Relaxed structures from a DFT study of interstitial H near the interface of Si3N4 on Si(111)

They can include metastable forms and reference structures, such as a clean host or a free molecule. Learned potentials proposed many of the starting structures, and made any amorphous part.

A periodic cell (H26N83Si172, net moment 1 μB), relaxed in r2SCAN:
281
Lattice="11.5491 0 0 0 13.3358 0 -0.9832 0.6514 26.3475" pbc="T T T"
Si 1.634 3.406 0.484
Si 7.452 6.516 0.454
Si 11.163 6.702 0.461
Si 3.673 6.961 0.511
Si 11.235 0.331 0.741
Si 5.289 3.616 0.701
Si 1.8 10.199 0.653
Si 5.699 10.226 0.714
Si 3.501 0.198 0.773
Si 9.329 10.253 0.923
Si 9.353 3.396 1.002
Si 7.502 0.199 1.149
Si 1.717 5.738 1.064
Si 11.327 9.016 1.254
Si 7.484 8.865 1.386
Si 3.701 9.12 1.447
Si 5.462 5.778 1.519
Si 1.583 12.409 1.497
Si 5.478 12.424 1.548
Si 3.498 2.396 1.568
Si 7.267 2.49 1.609
Si 9.352 5.672 1.597
Si 11.337 2.439 1.722
Si 9.441 12.433 1.811
Si 2.018 5.907 3.452
Si 11.333 9.019 3.708
Si 7.451 8.971 3.79
Si 3.674 9.108 3.806
Si 3.542 2.392 3.909
Si 7.381 2.431 3.947
Si 9.286 5.73 3.936
Si 5.516 5.751 3.881
Si 1.629 12.401 3.868
Si 5.497 12.437 3.888
Si 11.258 2.298 4.029
H 0.687 5.171 4.107
Si 9.403 12.356 4.09
Si 1.738 7.975 4.515
Si 3.603 4.62 4.619
Si 9.41 7.958 4.627
Si 7.404 11.228 4.604
Si 3.589 11.31 4.613
Si 5.479 1.306 4.712
Si 7.392 4.634 4.726
Si 5.524 7.954 4.673
Si 11.332 11.208 4.687
Si 1.662 1.256 4.756
Si 9.288 1.259 4.759
Si 10.979 4.427 4.843
Si 1.692 7.897 6.915
Si 3.56 4.607 7.012
Si 9.37 7.94 6.989
Si 5.511 7.955 7.027
Si -0.24 11.264 7.025
Si 3.586 11.275 6.957
Si 7.401 11.271 6.979
Si 1.667 1.266 7.099
Si 5.501 1.289 7.061
Si 9.321 1.274 7.108
Si 7.421 4.616 7.07
Si 11.225 4.576 7.135
Si 1.684 10.134 7.711
Si 9.344 10.173 7.716
Si -0.245 6.826 7.759
Si 3.598 6.809 7.801
Si 7.426 6.84 7.799
Si 5.488 10.181 7.803
Si -0.276 13.505 7.848
Si 3.601 13.466 7.807
Si 1.638 3.502 7.859
Si 5.503 3.513 7.863
Si 9.3 3.473 7.931
Si 7.389 13.481 7.875
Si 1.685 10.17 10.036
Si 9.344 10.174 10.038
Si -0.239 6.813 10.109
Si 7.41 6.825 10.146
Si 3.624 13.457 10.139
Si 1.634 3.511 10.235
Si 3.619 6.778 10.17
Si 5.488 10.181 10.166
Si -0.265 13.542 10.218
Si 5.551 3.505 10.253
Si 9.31 3.457 10.29
Si 7.387 13.476 10.27
Si -0.259 9.072 10.716
Si 3.596 2.352 10.841
Si 3.551 9.016 10.838
Si 7.439 9.06 10.842
Si 9.347 5.731 10.878
Si 1.685 12.385 10.875
Si 9.361 12.36 10.889
Si 1.675 5.749 11.012
Si -0.292 2.432 11.129
Si 5.541 5.719 11.112
Si 5.463 12.351 11.122
Si 7.414 2.333 11.194
Si -0.278 9.079 13.003
Si 3.6 2.347 13.134
Si 9.352 5.806 13.196
Si 3.475 9.043 13.15
Si 7.396 9.08 13.16
Si 9.377 12.341 13.21
Si 1.669 12.449 13.212
Si 1.773 5.804 13.401
Si -0.3 2.569 13.56
Si 5.59 5.732 13.558
Si 5.399 12.315 13.562
Si 7.455 2.301 13.66
Si 9.363 8.048 13.878
Si -0.202 11.252 13.887
Si 1.659 1.362 14.034
Si 5.432 8.088 14.001
Si 7.448 11.243 14.03
Si 3.639 4.476 14.089
Si 1.528 8.061 14.076
Si -0.255 5.035 14.204
Si 3.386 11.122 14.172
Si 9.532 1.066 14.295
Si 5.309 1.209 14.345
Si 7.631 4.657 14.346
H 7.635 11.035 15.5
N 9.679 8.227 15.596
N 5.387 8.698 15.623
N 0.15 11.223 15.627
N 1.947 1.449 15.743
N 3.526 3.874 15.693
H 7.092 2.152 15.796
N -0.543 5.875 15.82
N 1.039 8.432 15.8
N 3.001 10.457 15.815
N 9.853 13.587 15.854
N 8.091 4.815 16.042
H 9.366 9.118 15.971
N 4.771 1.228 16.077
H 6.143 8.356 16.215
Si 3.334 2.239 16.318
Si -0.423 7.619 16.314
Si 1.331 10.109 16.323
H 1.53 0.771 16.387
Si 9.72 5.011 16.639
Si 4.306 9.576 16.625
H -0.3 3.174 16.656
Si -0.579 12.4 16.657
N 7.152 2.254 16.808
N 10.276 3.388 16.843
Si 8.771 13.364 17.193
Si 7.103 3.945 17.266
Si 4.024 4.395 17.277
N 7.05 13.016 17.261
Si 5.945 1.153 17.375
N 5.629 4.623 17.51
H 3.231 7.635 17.507
H 8.19 7.854 17.539
H 3.522 12.438 17.57
H 1.989 5.425 17.672
N 5.227 10.577 17.668
N 9.676 11.91 17.662
N 0.654 13.06 17.73
N 3.664 8.511 17.791
N 3.253 2.874 17.896
N 2.931 5.53 18.035
N 10.845 8.159 18.047
N 1.001 10.406 18.023
Si 6.621 11.507 18.03
H 0.313 0.561 18.199
N 9.589 5.806 18.165
Si 9.649 2.718 18.279
N 9.393 1.044 18.428
Si 9.284 7.431 18.404
N 7.858 10.363 18.529
N 3.227 12.167 18.503
N 8.176 3.613 18.643
Si 1.562 11.943 18.708
H 10.127 5.385 18.914
N 5.138 1.438 19.017
Si 0.093 9.343 19.038
H 0.167 3.515 19.146
Si 9.253 11.217 19.136
Si 4.462 11.162 19.168
Si 4.447 8.38 19.296
N -0.588 2.901 19.424
N 6.139 8.118 19.368
H 7.344 1.073 19.543
Si 3.764 2.553 19.455
N 5.895 12.073 19.476
Si 3.082 5.575 19.745
Si 7.354 9.259 19.679
Si 8.705 0.671 19.941
H 1.645 1.712 19.919
N 8.487 7.78 19.998
N 10.353 10.161 20.006
N 3.719 7.121 20.142
Si 7.799 4.185 20.174
Si 5.594 13.588 20.169
N 4.067 4.158 20.274
N 6.611 5.419 20.285
N 4.139 9.819 20.256
N 8.606 12.332 20.311
N 1.191 9.004 20.351
N 1.515 11.973 20.442
N 2.443 1.972 20.494
N 1.529 6.109 20.532
Si 6.837 7.017 20.47
Si 2.211 7.69 20.819
H 9.093 7.883 20.82
N 9.294 4.528 20.936
Si 10.387 3.163 20.998
N 9.184 1.82 21.153
N 6.783 3.244 21.234
Si 5.512 4.415 21.221
N 7.212 9.941 21.216
N 4.383 12.964 21.266
Si 1.374 10.493 21.369
N 6.582 0.659 21.567
Si 2.779 12.517 21.618
Si 7.754 11.555 21.713
N 0.35 3.915 21.789
Si 10.225 10.109 21.784
Si 0.68 5.577 21.91
Si 7.622 1.966 21.971
Si 3.784 9.656 22.025
N 6.537 7.361 22.142
Si 2.076 1.958 22.207
N 2.755 10.94 22.334
N 2.745 8.268 22.358
Si 9.438 5.045 22.525
N -0.825 6.21 22.528
Si 6.614 8.981 22.548
N 0.162 10.445 22.516
N 9.133 11.174 22.602
Si 5.501 13.145 22.572
N 9.624 8.703 22.758
N 2.432 13.676 22.772
N 5.192 4.995 22.866
N 6.546 11.9 23.008
H 2.632 5.503 23.095
N 5.09 9.559 23.065
N 0.599 1.914 23.19
N 3.337 2.697 23.245
N 8.064 5.516 23.319
N 1.711 5.898 23.285
N 9.959 3.624 23.411
Si 6.464 6.119 23.388
Si 0.106 3.521 23.489
N 7.823 1.912 23.668
Si 10.502 7.485 23.651
Si 2.002 7.563 23.76
Si 8.919 9.928 23.793
Si 3.307 1.079 24.028
Si 4.396 3.86 23.997
N 4.974 13.916 24.013
N 0.448 8.219 24.13
N 7.301 9.539 24.083
Si 5.958 10.664 24.071
Si 0.212 9.958 24.175
Si 6.367 1.538 24.56
Si 9.13 2.678 24.59
Si 0.593 1.706 24.899
N 5.611 2.997 24.868
H 3.95 8.074 24.89
N 10.191 10.178 24.904
Si 8.364 5.712 25.001
H 2.051 11.205 24.967
N 9.693 6.887 25.129
N 3.029 7.713 25.124
N 0.647 3.487 25.16
H 6.293 3.674 25.207
N 6.742 6.46 25.152
H 4.961 12.269 25.214
H 3.357 5.564 25.313
N 1.151 10.85 25.263
H 10.152 11.11 25.301
N 2.171 0.995 25.383
N 10.356 1.475 25.357
N 3.874 4.697 25.387
N 5.071 11.266 25.375
N 8.547 4.047 25.599
H 7.682 13.34 25.603
H 8.151 11.291 25.833
N 7.082 0.777 25.863

A periodic cell (H26N83Si172, net moment 1 μB), relaxed in r2SCAN:
281
Lattice="11.5491 0 0 0 13.3358 0 -0.9832 0.6514 26.3475" pbc="T T T"
Si 7.428 6.504 0.449
Si 1.615 3.361 0.455
Si 11.138 6.679 0.461
Si 3.616 6.922 0.567
Si 11.218 0.31 0.729
Si 5.275 3.593 0.7
Si 1.787 10.189 0.658
Si 5.687 10.206 0.718
Si 3.491 0.184 0.765
Si 9.319 10.234 0.93
Si 9.345 3.379 0.997
Si 7.492 0.181 1.147
Si 1.641 5.641 1.099
Si 11.323 9 1.256
Si 7.473 8.85 1.389
Si 5.443 5.757 1.52
Si 3.679 9.102 1.459
Si 1.571 12.402 1.496
Si 5.466 12.407 1.548
Si 3.484 2.379 1.566
Si 7.26 2.476 1.606
Si 9.321 5.662 1.588
Si 11.329 2.411 1.714
Si 9.433 12.417 1.808
Si 1.648 5.229 3.471
Si 11.296 9.086 3.718
Si 7.453 8.976 3.792
Si 3.698 9.15 3.82
Si 3.579 2.356 3.91
Si 7.387 2.448 3.943
Si 9.352 5.73 3.922
Si 5.5 5.763 3.88
Si 1.634 12.414 3.867
Si 5.52 12.44 3.89
Si 11.277 2.344 4.02
H 1.739 6.825 4.015
Si 9.404 12.399 4.088
Si 3.593 4.572 4.622
Si 11.272 4.577 4.646
Si 9.411 7.961 4.627
Si 7.423 11.238 4.606
Si 3.6 11.342 4.621
Si 1.669 1.269 4.746
Si 5.514 1.296 4.72
Si 7.414 4.653 4.709
Si 5.527 7.963 4.685
Si 1.716 8.277 4.686
Si 11.322 11.255 4.698
Si 9.302 1.296 4.755
Si -0.247 4.624 7.012
Si 3.579 4.617 7.014
Si 1.699 7.973 7.018
Si 5.521 7.973 7.035
Si 9.38 7.96 6.989
Si -0.235 11.295 7.037
Si 3.599 11.3 6.966
Si 7.414 11.292 6.98
Si 1.679 1.282 7.092
Si 5.518 1.305 7.066
Si 9.334 1.298 7.102
Si 7.443 4.636 7.053
Si 9.353 10.192 7.72
Si -0.237 6.843 7.758
Si 3.613 6.824 7.805
Si 7.44 6.857 7.797
Si 1.692 10.2 7.766
Si 5.501 10.202 7.808
Si 3.615 13.491 7.81
Si -0.265 0.198 7.851
Si 1.654 3.521 7.85
Si 5.529 3.532 7.859
Si 9.36 3.517 7.861
Si 7.407 13.503 7.877
Si 9.354 10.19 10.042
Si -0.229 6.828 10.108
Si 7.42 6.842 10.146
Si 1.694 10.212 10.079
Si 3.636 13.478 10.143
Si 1.647 3.529 10.227
Si 5.57 3.524 10.248
Si 9.347 3.491 10.24
Si 3.631 6.796 10.175
Si 5.5 10.2 10.171
Si -0.255 13.565 10.222
Si 7.402 13.493 10.27
Si -0.248 9.088 10.719
Si 3.612 2.373 10.835
Si 3.562 9.036 10.844
Si 7.448 9.076 10.846
Si 9.358 5.75 10.875
Si 1.696 12.422 10.9
Si 9.374 12.376 10.891
Si 1.686 5.764 11.011
Si -0.281 2.455 11.121
Si 5.553 5.734 11.113
Si 5.475 12.371 11.124
Si 7.446 2.36 11.166
Si -0.274 9.084 13.006
Si 3.603 2.357 13.13
Si 9.357 5.812 13.194
Si 3.48 9.05 13.156
Si 7.4 9.087 13.164
Si 9.384 12.347 13.212
Si 1.673 12.464 13.231
Si 1.777 5.81 13.401
Si 7.47 2.312 13.646
Si -0.299 2.579 13.555
Si 5.597 5.738 13.558
Si 5.404 12.322 13.564
Si 9.367 8.053 13.88
Si -0.196 11.256 13.891
Si 1.661 1.375 14.035
Si 5.437 8.092 14.005
Si 7.454 11.25 14.031
Si 3.644 4.484 14.089
Si 1.531 8.065 14.078
Si -0.251 5.039 14.204
Si 3.39 11.127 14.181
Si 9.537 1.07 14.296
Si 5.313 1.218 14.337
Si 7.637 4.662 14.344
H 7.64 11.041 15.501
N 9.682 8.227 15.598
N 5.388 8.691 15.63
N 0.151 11.22 15.631
N 1.941 1.465 15.746
N 3.529 3.882 15.693
H 7.093 2.146 15.79
N -0.542 5.872 15.823
N 1.04 8.429 15.802
N 3.002 10.454 15.82
N 9.853 13.584 15.856
N 8.094 4.813 16.041
H 9.368 9.116 15.976
N 4.771 1.232 16.068
H 6.138 8.342 16.225
Si 3.336 2.245 16.315
Si -0.422 7.616 16.317
Si 1.331 10.105 16.327
H 1.532 0.777 16.384
Si 9.723 5.006 16.64
Si 4.303 9.568 16.631
H -0.301 3.165 16.657
Si -0.579 12.397 16.661
N 7.151 2.249 16.803
N 10.275 3.381 16.842
Si 8.767 13.355 17.191
Si 7.102 3.941 17.262
Si 4.025 4.398 17.279
N 7.045 13.008 17.259
Si 5.942 1.149 17.37
N 5.631 4.623 17.509
H 3.225 7.627 17.512
H 8.192 7.845 17.538
H 3.52 12.428 17.578
H 1.989 5.424 17.673
N 5.223 10.567 17.675
N 9.673 11.902 17.662
N 0.653 13.054 17.734
N 3.659 8.502 17.796
N 3.256 2.875 17.894
N 2.93 5.529 18.039
N 0.999 10.397 18.027
Si 6.617 11.499 18.031
N 10.845 8.152 18.05
H 0.316 0.555 18.204
N 9.59 5.797 18.167
Si 9.643 2.709 18.276
N 9.385 1.036 18.427
Si 9.283 7.422 18.406
N 7.856 10.354 18.529
N 3.225 12.157 18.511
N 8.171 3.605 18.639
Si 1.559 11.934 18.713
H 10.122 5.373 18.919
N 5.133 1.428 19.013
Si 0.093 9.333 19.043
H 0.159 3.506 19.148
Si 9.25 11.208 19.136
Si 4.46 11.152 19.176
Si 4.44 8.37 19.303
N -0.595 2.889 19.421
N 6.133 8.109 19.369
H 7.336 1.06 19.541
Si 3.76 2.546 19.451
N 5.894 12.063 19.477
Si 3.075 5.568 19.749
Si 7.349 9.249 19.679
Si 8.698 0.66 19.939
H 1.642 1.699 19.911
N 8.482 7.771 19.998
N 10.35 10.152 20.008
Si 7.791 4.175 20.171
N 3.713 7.113 20.152
Si 5.589 13.578 20.166
N 4.061 4.149 20.274
N 6.604 5.409 20.286
N 4.134 9.809 20.265
N 8.602 12.322 20.312
N 1.188 8.992 20.359
N 1.51 11.96 20.446
N 2.439 1.96 20.487
N 1.523 6.099 20.538
Si 6.831 7.008 20.469
Si 2.205 7.678 20.834
H 9.086 7.873 20.822
N 9.286 4.517 20.932
Si 10.377 3.151 20.994
N 9.174 1.809 21.151
N 6.774 3.232 21.23
Si 5.505 4.405 21.22
N 7.206 9.931 21.217
N 4.378 12.948 21.263
Si 1.366 10.482 21.376
N 6.574 0.648 21.566
Si 2.776 12.501 21.618
Si 7.748 11.545 21.714
N 0.34 3.903 21.783
Si 10.218 10.1 21.786
Si 0.668 5.564 21.912
Si 7.613 1.955 21.968
Si 3.775 9.641 22.035
N 6.53 7.351 22.142
Si 2.069 1.939 22.199
N 2.748 10.927 22.34
N 2.737 8.251 22.378
Si 9.428 5.031 22.523
N -0.838 6.199 22.526
Si 6.607 8.971 22.549
N 0.154 10.433 22.522
N 9.126 11.166 22.604
Si 5.494 13.132 22.57
N 9.613 8.694 22.758
N 2.43 13.661 22.768
N 5.181 4.984 22.864
N 6.538 11.888 23.01
H 2.615 5.487 23.103
N 5.084 9.546 23.07
N 0.582 1.882 23.165
N 3.324 2.684 23.242
N 8.052 5.5 23.316
N 1.693 5.883 23.29
N 9.949 3.606 23.402
Si 6.453 6.107 23.385
Si 0.095 3.491 23.474
N 7.811 1.899 23.664
Si 10.486 7.472 23.65
Si 1.981 7.544 23.777
Si 8.911 9.919 23.794
Si 3.3 1.065 24.024
Si 4.383 3.848 23.995
N 4.966 13.904 24.01
N 0.429 8.205 24.138
N 7.294 9.529 24.085
Si 5.95 10.652 24.075
Si 0.201 9.944 24.181
Si 6.357 1.527 24.558
Si 9.12 2.662 24.584
Si 0.579 1.672 24.877
N 5.6 2.987 24.864
N 10.18 10.168 24.909
Si 8.35 5.698 24.998
H 3.918 7.973 24.967
H 2.04 11.192 24.971
N 0.641 3.448 25.136
N 6.726 6.445 25.149
N 9.674 6.875 25.124
H 6.281 3.665 25.203
N 2.97 7.668 25.173
H 4.951 12.255 25.222
N 10.343 1.449 25.343
H 3.326 5.54 25.319
N 1.142 10.834 25.269
H 10.14 11.102 25.302
N 2.159 0.968 25.373
N 3.86 4.682 25.387
N 5.061 11.251 25.381
N 8.54 4.032 25.593
H 7.678 13.335 25.6
H 8.142 11.276 25.841
N 7.073 0.768 25.862

A periodic cell (H26N83Si172, charge -1), relaxed in r2SCAN:
281
Lattice="11.5491 0 0 0 13.3358 0 -0.9832 0.6514 26.3475" pbc="T T T"
Si 1.617 3.417 0.472
Si 7.429 6.509 0.464
Si 11.153 6.704 0.453
Si 3.621 6.952 0.541
Si 11.225 0.334 0.741
Si 5.271 3.605 0.712
Si 1.789 10.19 0.666
Si 5.688 10.218 0.725
Si 3.495 0.208 0.778
Si 9.328 10.244 0.939
Si 9.357 3.389 0.998
Si 1.654 5.734 1.11
Si 7.495 0.194 1.156
Si 11.322 9.003 1.289
Si 7.477 8.862 1.394
Si 5.434 5.772 1.529
Si 3.69 9.111 1.466
Si 1.576 12.408 1.495
Si 3.476 2.403 1.581
Si 7.267 2.488 1.611
Si 9.337 5.671 1.591
Si 5.469 12.419 1.555
Si 11.344 2.438 1.727
Si 9.439 12.43 1.811
H 1.618 3.851 2.999
Si 1.668 5.382 3.539
Si 11.367 8.984 3.74
Si 3.609 9.038 3.828
Si 7.454 8.978 3.798
Si 3.575 2.387 3.924
Si 9.347 5.713 3.937
Si 5.517 5.756 3.897
Si 1.634 12.399 3.869
Si 5.494 12.406 3.897
Si 7.388 2.418 3.951
Si 11.287 2.382 4.033
Si 9.43 12.378 4.091
Si 1.711 7.772 4.489
Si 9.409 7.951 4.614
Si 7.426 11.239 4.6
Si 3.575 11.262 4.601
Si 1.668 1.269 4.736
Si 5.491 1.28 4.714
Si 3.606 4.608 4.663
Si 7.416 4.629 4.707
Si 11.277 4.619 4.688
Si 5.52 7.963 4.672
Si 11.341 11.189 4.678
Si 9.327 1.287 4.754
Si 1.699 7.901 6.887
Si 3.59 11.268 6.948
Si 3.602 4.601 7.034
Si 11.28 4.608 7.037
Si 5.516 7.949 7.026
Si 9.385 7.934 6.98
Si -0.225 11.262 7.019
Si 7.416 11.272 6.976
Si 1.68 1.27 7.083
Si 5.518 1.283 7.062
Si 9.336 1.276 7.102
Si 7.444 4.613 7.054
Si 1.693 10.123 7.71
Si 9.357 10.169 7.709
Si 1.655 3.511 7.845
Si -0.223 6.83 7.756
Si 3.598 6.812 7.8
Si 7.439 6.839 7.79
Si 5.498 10.18 7.795
Si -0.259 13.506 7.837
Si 3.61 13.464 7.794
Si 5.536 3.506 7.871
Si 9.354 3.49 7.877
Si 7.407 13.482 7.874
Si 1.694 10.174 10.032
Si 9.355 10.173 10.031
Si -0.228 6.816 10.102
Si 7.42 6.824 10.139
Si 3.633 13.458 10.128
Si 1.648 3.514 10.221
Si 9.342 3.47 10.249
Si 3.629 6.783 10.167
Si 5.498 10.183 10.16
Si -0.253 13.544 10.209
Si 5.575 3.503 10.254
Si 7.402 13.477 10.267
Si -0.247 9.073 10.715
Si 3.612 2.354 10.831
Si 3.559 9.02 10.837
Si 7.448 9.061 10.837
Si 9.36 5.734 10.872
Si 1.695 12.388 10.874
Si 9.375 12.36 10.884
Si 1.685 5.751 11.008
Si -0.277 2.437 11.116
Si 5.551 5.72 11.108
Si 5.473 12.355 11.116
Si 7.446 2.341 11.177
Si -0.272 9.08 13.002
Si 3.605 2.348 13.126
Si 3.48 9.045 13.149
Si 9.358 5.805 13.192
Si 7.402 9.079 13.155
Si 9.384 12.341 13.205
Si 1.674 12.45 13.21
Si 1.777 5.804 13.398
Si -0.295 2.568 13.55
Si 7.471 2.304 13.649
Si 5.597 5.732 13.554
Si 5.404 12.315 13.556
Si 9.368 8.047 13.875
Si -0.196 11.252 13.887
Si 1.664 1.362 14.028
Si 5.437 8.088 14.001
Si 7.453 11.243 14.025
Si 3.643 4.478 14.085
Si 1.533 8.061 14.076
Si -0.25 5.034 14.206
Si 3.39 11.122 14.172
Si 9.538 1.064 14.292
Si 5.315 1.21 14.337
Si 7.638 4.657 14.344
H 7.639 11.036 15.496
N 9.681 8.225 15.596
N 5.39 8.697 15.625
N 0.151 11.222 15.629
N 1.948 1.453 15.74
N 3.528 3.877 15.69
H 7.094 2.151 15.792
N -0.541 5.874 15.826
N 1.041 8.431 15.802
N 3.002 10.456 15.817
N 9.855 13.588 15.856
N 8.094 4.814 16.043
H 9.369 9.117 15.969
N 4.773 1.23 16.071
H 6.144 8.356 16.217
Si 3.336 2.241 16.313
Si -0.421 7.618 16.315
Si 1.332 10.108 16.324
H 1.532 0.773 16.382
Si 9.723 5.01 16.643
Si 4.305 9.574 16.625
H -0.301 3.17 16.662
Si -0.58 12.4 16.657
N 7.152 2.253 16.805
N 10.277 3.387 16.853
Si 8.77 13.363 17.192
Si 7.103 3.944 17.264
Si 4.023 4.396 17.276
N 7.048 13.014 17.259
Si 5.943 1.153 17.372
N 5.629 4.622 17.507
H 3.229 7.632 17.508
H 8.193 7.858 17.541
H 3.519 12.432 17.569
H 1.989 5.426 17.668
N 5.225 10.575 17.67
N 9.674 11.909 17.661
N 0.652 13.059 17.731
N 3.663 8.508 17.791
N 3.253 2.874 17.892
N 2.929 5.53 18.034
N 10.845 8.159 18.049
N 1 10.404 18.024
Si 6.618 11.506 18.029
H 0.311 0.559 18.201
N 9.586 5.806 18.168
Si 9.646 2.717 18.287
N 9.387 1.043 18.43
Si 9.284 7.431 18.408
N 7.855 10.361 18.528
N 3.225 12.164 18.503
N 8.17 3.611 18.643
Si 1.56 11.941 18.71
H 10.092 5.372 18.933
N 5.133 1.436 19.014
Si 0.092 9.342 19.041
Si 9.249 11.216 19.135
H 0.155 3.515 19.165
Si 4.46 11.16 19.17
Si 4.443 8.378 19.299
N -0.598 2.895 19.437
N 6.136 8.115 19.368
H 7.334 1.067 19.537
Si 3.759 2.553 19.453
N 5.892 12.072 19.473
Si 3.075 5.575 19.745
Si 7.35 9.256 19.68
Si 8.694 0.669 19.941
H 1.641 1.709 19.917
N 8.484 7.779 20
N 10.35 10.162 20.005
N 3.714 7.12 20.143
Si 7.789 4.181 20.176
Si 5.589 13.586 20.167
N 4.061 4.158 20.271
N 6.603 5.417 20.286
N 4.136 9.817 20.258
N 8.598 12.33 20.309
N 1.188 9.003 20.354
N 1.512 11.972 20.442
N 2.439 1.97 20.491
N 1.523 6.111 20.53
Si 6.832 7.015 20.473
Si 2.207 7.689 20.826
H 9.087 7.885 20.824
N 9.283 4.528 20.933
Si 10.375 3.16 21.014
N 9.169 1.816 21.152
N 6.772 3.24 21.234
Si 5.503 4.414 21.225
N 7.204 9.941 21.215
N 4.377 12.959 21.262
Si 1.368 10.493 21.373
N 6.575 0.655 21.565
Si 2.775 12.515 21.619
Si 7.745 11.554 21.714
N 0.345 3.918 21.783
Si 10.219 10.113 21.785
Si 0.669 5.578 21.908
Si 7.612 1.963 21.975
Si 3.778 9.652 22.031
N 6.53 7.36 22.143
Si 2.071 1.955 22.206
N 2.75 10.938 22.334
N 2.742 8.263 22.365
Si 9.426 5.045 22.524
N -0.838 6.211 22.521
Si 6.608 8.98 22.55
N 0.155 10.452 22.517
N 9.125 11.178 22.6
Si 5.493 13.143 22.572
N 9.614 8.707 22.749
N 2.43 13.674 22.771
N 5.18 4.996 22.866
N 6.536 11.897 23.008
H 2.618 5.497 23.098
N 5.085 9.558 23.066
N 0.591 1.908 23.177
N 3.331 2.696 23.241
N 8.052 5.511 23.318
N 1.699 5.899 23.28
N 9.95 3.61 23.386
Si 6.454 6.117 23.393
Si 0.101 3.517 23.48
Si 10.489 7.486 23.647
N 7.816 1.904 23.669
Si 1.989 7.558 23.769
Si 8.913 9.931 23.793
Si 3.299 1.08 24.031
Si 4.386 3.859 24.001
N 4.966 13.916 24.009
N 0.436 8.22 24.115
N 7.295 9.54 24.081
Si 5.95 10.662 24.077
Si 0.205 9.957 24.179
Si 6.36 1.534 24.564
Si 9.128 2.676 24.587
Si 0.586 1.71 24.894
N 5.606 2.995 24.861
H 3.931 8.019 24.935
N 10.184 10.172 24.898
Si 8.353 5.714 25.004
H 2.049 11.188 24.983
N 0.639 3.489 25.141
N 9.674 6.895 25.115
N 2.993 7.692 25.148
H 6.282 3.672 25.214
N 6.727 6.456 25.152
H 4.96 12.264 25.228
N 10.351 1.475 25.35
H 3.337 5.553 25.323
N 1.143 10.841 25.271
H 10.141 11.086 25.333
N 2.164 0.999 25.381
N 3.866 4.691 25.392
N 5.061 11.259 25.38
N 8.548 4.045 25.59
H 7.676 13.336 25.607
H 8.154 11.279 25.845
N 7.068 0.767 25.865
